First-principles data

Compound, Space group, System, Theory, Electron affinity [eV]
HgCd₂SeTe₂(010) slab, Cmc2₁, 3.9-Å-thick slab, HSE12, 3.5